First-principles data

Crystal & Space group & Method & Mixing enthalpy with respect to Imm2 In₄GaP₅ and Imm2 In₄GaSb₅ [meV per atom] \\
\hline
In₄GaSb₂P₃ & Cm, monoclinic & PBEsol & 43.64 \\